CdHgLa (P6_3/mmc) was studied in DFT-PBEsol, where its atomic volume equals 25.2 Å³/atom.
antiperovskite Sr3SbN was studied in r²SCAN+rVV10, where its atomic volume equals 27.5 Å³/atom.
Within DFT-r2SCAN, SnInTi4N2 (P-6m2) is found to have an atomic volume of 14.3 Å³/atom.
CdTl2SiSe4 (I-42m) was studied in HSEsol, where its atomic volume equals 26.2 Å³/atom.
Within HSEsol, MgAl2Se4 (P3m1) is found to have an atomic volume of 23.2 Å³/atom.
Be2NBr (Pna2_1) was studied in DFT-PBE, where its atomic volume equals 12.4 Å³/atom.
Bi3HgMg2Cs3 (Pmmn) was studied in r²SCAN+rVV10, where its atomic volume equals 37.6 Å³/atom.
Within DFT-r2SCAN, Al2Si2O5F4 (Cm) is found to have an atomic volume of 11.9 Å³/atom.